Calculated properties

| compound | symmetry | system | theory | vacuum work function [eV] |
|---|---|---|---|---|
| PtPdSi4 | #166 | (11-20) surface, film 4.1 angstroms in thickness | LDA | 4.6 |